First-principles data

We ran rev-vdW-DF2 on monoclinic Ga6S6Se2Te (C2/m, monoclinic) (remark: doubtful: the cell and its end members may not have kept one structure) and found that its formation energy referenced to the R-3m phases of Ga2S2Te and Ga2S2Se is 11.17 meV atom⁻¹.